Simulation summary

ωB97M-V//r2SCAN+rVV10 gives NMe3 adsorbed on bare α-Al2O3(0001) (undissociated, 0.73 molecules/nm²) an E_ads (negative for stable adsorption) of -2.34 eV. PBEsol on rescaled r2SCAN geometries predicts that cleavage through a sheet of Sn on Cu sites in the (111) plane of copper (Cu) [#225] (4.52 Sn atoms/nm² (1 per 4 primitive surface cells), charge-neutral supercell, cleaved between atomic layers 2.06 Å apart) (remark: not checked against measurements) has a relaxed work of separation W_sep (both surfaces combined) of 2.18 J/m². HSE06-D3(BJ)//r2SCAN+rVV10 with a CCSD(T) cluster correction gives the etch step (*O)3ZrF + HCl(g) → (*O)2ZrClF···*OH (HCl adding across the Zr-O back bond; Zr in place of the reacting Si atom) on hydroxylated (101) face of α-cristobalite (SiO2) bearing 4.9 Q³ silanols per nm² (simulation cell of 1.63 nm²) (remark: r2SCAN+rVV10 missed its lab check on barriers; a lower adsorbed state, with the proton already passed, may exist) a forward barrier from the adsorbed state of 0.36 eV. r2SCAN+rVV10//rev-vdW-DF2 predicts that CH3NHCH2CH2* → CH3NHCH2CH* + H* on Ni/Si-terminated NiSi(111) (remark: the same calculation in rev-vdW-DF2 missed its lab check) has an Ea from the adsorbed reactant of 1.60 eV. r2SCAN+rVV10 predicts that the polar Pca2₁ phase of HfO2 with 6.25 cat.% Y and 6.25 cat.% Ta (zero stress, one Hf28Y2Ta2O64 special quasirandom structure (SQS)) has an effective CN of O of 3.4 and an average bond length of O of 2.129 angstrom. ωB97X-D3(BJ) gives gaseous BaBr⁻ (singlet, anion of: barium monobromide) a vibrational zero-point energy of 0.012 eV and a vibrational constant ωe of 193 cm⁻¹. PBEsol on rescaled r2SCAN geometries gives an excess oxygen atom in a-Ta50C25N25 (one simulated sample, most stable site, local environment of Ta at 1.98, 1.99 and 2.17 Å, neglecting zero-point motion) (remark: not checked against measurements; a learned potential made the glass) a solution energy per atom at the most stable site relative to triplet O2 gas of -4.02 eV. ωB97X-D3(BJ) gives gaseous SiFBrI (name: bromofluoroiodosilyl radical) a stockholder (Hirshfeld) charge on Si of 0.30 e, a stockholder (Hirshfeld) charge on F of -0.19 e, a stockholder (Hirshfeld) charge on Br of -0.08 e, a stockholder (Hirshfeld) charge on I of -0.03 e, a Hirshfeld atomic spin population of silicon of 0.63 and a Hirshfeld atomic spin population of fluorine of 0.06. r2SCAN+rVV10 gives (cyclopentadienyl)tris(dimethylamido)hafnium adsorbed on a full inhibitor layer of butanoic acid (bound by nPrCOOH → C4H7O* + O* + ½ H2; 4.0 per nm²), less one molecule per cell, on clean (110) surface of tungsten (A = 1.48 nm² per cell) (remark: not checked against measurements) an energy change on adsorption of the intact molecule (negative if bound) of -1.78 eV. HISS predicts that an interstitial O atom in beta-silicon nitride [#176] (spin magnetic moments of 1 and 0 μB in charge states +1 and 0, respectively, metastable in charge state 0) (remark: this method missed its lab check) has an E(+/0) - E_VBM of 1.21 eV and an E_CBM - E(+/0) of 5.42 eV. r2SCAN meta-GGA gives an O atom (bonded to 2 In and 2 Zn; 3.70 Å from the defect) at interstitial H (charge -1; as a hydroxyl; nearest metals Zn at 2.3 Å, Zn at 2.5 Å, In at 2.7 Å, In at 2.9 Å and In at 2.9 Å) in amorphous In-Zn oxide (In:Zn = 2:1) (remark: such values missed their lab check; a learned potential made the glass; it may ionize in a larger cell; metals trap two of the electrons, and in HSE06 such forms are almost never as stable as charge +1; includes a lasting rearrangement of the glass) a NQCC C_Q for ¹⁷O of 1.98 MHz and an asymmetry parameter η of the electric field gradient tensor of 0.40. ωB97X-D3(BJ) (ωB97X-V for some structures) gives the gas-phase ligand-exchange reaction MoOCl4 + Zn(C2H5)2 → MoO(C2H5)Cl3 + Zn(C2H5)Cl a S(TS) − S(separated reactants) at 298 K and 1 bar on the singlet spin surface of -182.4 J/(mol K) and a zero-point energy correction to the activation enthalpy from separated reactants (singlet pathway) of 1.0 kJ/mol. PBE0-D3(BJ) predicts that gaseous InMe2(OiPr) has a molecular dipole of 2.29 D, an energy of the highest occupied molecular orbital of -6.96 eV, a computed HOMO-LUMO energy gap of 6.15 eV, a ZPE of 441.5 kJ/mol, a S° at T = 298 K of 463 J/(mol K) and an ω of the strongest IR band (harmonic) of 1167 cm⁻¹. PBE0-D3(BJ)/SMD//B3LYP-D4 with 12 explicit outer waters predicts that the aqueous equilibrium [TiCl(OH)(H2O)4]²⁺ + Cl⁻ + H⁺ ⇌ [TiCl2(H2O)4]²⁺ + H2O (remark: not checked against measurements, and ωB97M-V/SMD's mean absolute error on binding constants is 1.8 log units) has a log K at 25 °C of -11.5. RPBE gives antifluorite dirhodium phosphide (remark: not checked against measurements) an electron-phonon coupling constant λ of 0.184, a transport electron-phonon coupling constant λtr of 0.171 and an Allen-Dynes logarithmic average phonon frequency of 18.5 meV. r2SCAN with HSE06 band edges predicts that an interstitial Al atom in zirconium dioxide (ZrO2) [#137] (at the chemical-potential limit giving the lowest formation energy, Δμ(Al) = -0.51 eV (elemental reference)) (remark: a lower state may be missing; not checked against measurements) has an E_form at the VBM (q = +3) of -9.64 eV, an E_form at the VBM (q = +1) of 0.27 eV and a formation energy for EF in the middle of the band gap of -1.08 eV. LAK on r2SCAN geometries predicts that a Zn atom (bonded to 4 O; 3.89 Å from the defect) (the higher in coupling of 2 such) at interstitial H (charge +1; as a hydroxyl; nearest metals Zn at 2.6 Å, Zn at 2.7 Å, Zn at 2.8 Å, Zn at 3.0 Å and Zn at 3.0 Å) in gallium zinc oxide (amorphous, 1 Ga per 5 Zn) (remark: such values missed their lab check; a learned potential made the glass; includes a lasting rearrangement of the glass) has a ⁶⁷Zn NMR quadrupolar coupling parameter C_Q of 17.8 MHz. HSE06 hybrid DFT gives interstitial O in amorphous In-Zn oxide (In:Zn = 5:1) (at a site where it rests at charge 0 as a peroxide ion, with O bonded to In at 2.13 Å, In at 2.21 Å, and O bonded to In at 2.14 Å, In at 2.33 Å, In at 2.63 Å, Fermi level at the conduction band minimum, against ½O2) (remark: a learned potential made the glass; not checked against measurements, and a related check on crystals missed; one site in one model) a defect formation energy E^f[X^q] for q = 0 of 0.94 eV and a defect formation energy E^f[X^q] for q = -2 of 0.19 eV. CCSD(T)//ωB97X-D3(BJ) predicts that H atom loss from gaseous GeHCl to form GeCl (remark: not checked against measurements) has a bond dissociation energy D_0 of 2.80 eV. ωB97M-V//ωB97X-D3(BJ) predicts that gaseous OsI2 (name: osmium diiodide) (remark: not checked against measurements; unsure, as CCSD(T) disagrees) has a first vertical ionization energy of 8.98 eV. harmonic transition-state theory on r2SCAN+rVV10//rev-vdW-DF2 gives the reaction H2O* → OH* + H* on Ru(0001) precovered with 7.9 O per nm² (1.02 nm² cell) (remark: the same calculation in rev-vdW-DF2 missed its lab check on clean surfaces' barriers) a log₁₀ of the forward rate constant kf (s⁻¹) at 200 °C of 1.6, a log₁₀ of the forward rate constant kf (s⁻¹) at 300 °C of 3.5, a log₁₀ of the forward rate constant kf (s⁻¹) at 400 °C of 4.9, a log10 of the site-normalized backward rate constant in s⁻¹ at unit coverages, 300 °C of 7.0 and a log10 of the reactive sticking coefficient at 300 °C, neglecting site blocking by the layer of -4.6. r2SCAN + Landauer transport predicts that tin substituted on the Cu sublattice at the symmetric (101)[010] tilt grain boundary in θ-CuAl2 (solute coverage of 4.34 nm⁻²) (remark: this method missed its lab check on pure metals' clean boundaries; a lower structure of the clean boundary exists; the solute changed the boundary's structure; may not be converged) has an excess specific resistance relative to the clean boundary of 0.337 fΩ m², a resistance-area product of 1.01 fΩ m², a mean electron reflection probability of 49.6 % and a conductance per area from the Landauer formula of 0.4929 ×10¹⁵ S/m². DD-RSH-CAM predicts that C-site K in 4H-silicon carbide (Wyckoff 2b site, 4-fold coordinated by Si, mean neighbour distance 1.88 Å) (remark: a lower state may be missing) has an E_ZPL (electron capture, initial charge +2) of 1.73 eV, a relaxation energy for electron capture in charge state +2 of 0.21 eV, an average phonon energy for electron capture in charge state +2 of 85 meV, a lower bound on the electron–phonon coupling strength (Huang–Rhys S) for electron capture at defect charge +2 of 2.5, a classical energy barrier to non-radiative electron capture by the defect in charge state +2 of 2.75 eV and a PL band maximum ħω_max for radiative capture of a CBM electron in charge state +2 of 1.52 eV. optB88-vdW on rev-vdW-DF2 geometries gives an ordered monolayer of the thiol C12H26S (R-SH → RS* + ½ H2, R = dodecyl) on pristine (110) facet of Mo (molecules packed at 3.58 per nm², 1 to a cell) (remark: not checked against measurements) a ΔE_rxn per molecule (vs uncoated surface + gas, negative if favourable) of -3.78 eV.